First-principles data

R-3c Al2O3(0001) on P4/mmm TiAl(101) by r²SCAN+rVV10 (remark: an idealized interface; this method failed its lab check) → inverse interface capacitance with frozen ions -0.1 m²/F, added equivalent oxide thickness with frozen ions 0.0 Å
cubic Ir(100) covered by cubic BaZrO3(100) (distorted by relaxation) by r²SCAN+rVV10 (remark: carriers leaked into the film; an idealized interface; this method failed its lab check) → inverse interface capacitance with frozen ions -2.3 m²/F, added equivalent oxide thickness with frozen ions -0.8 Å
cubic TiC(100) covered by HfO2(100) (Pca21) by r²SCAN+rVV10 (remark: an idealized interface; this method failed its lab check) → inverse interface capacitance with frozen ions 1.5 m²/F, added equivalent oxide thickness with frozen ions 0.5 Å
tetragonal Mo2N(101) covered by trigonal La2O3(0001) by r²SCAN+rVV10 (remark: an idealized interface; this method failed its lab check) → inverse interface capacitance with frozen ions -1.2 m²/F, added equivalent oxide thickness with frozen ions -0.4 Å